First-principles data

formula; system; functional; remark; ¹⁷O quadrupole coupling constant (C_Q) [MHz]; EFG asymmetry parameter η
underdense amorphous InGaZnO4 of density 5.24 g/cm³; O atom (bonded to 2 Ga and 2 Zn at 1.82 to 2.20 Å), defect-free, quenched sample 8; r2SCAN; "such values missed their lab check; a learned potential made the glass"; -2.84; 0.88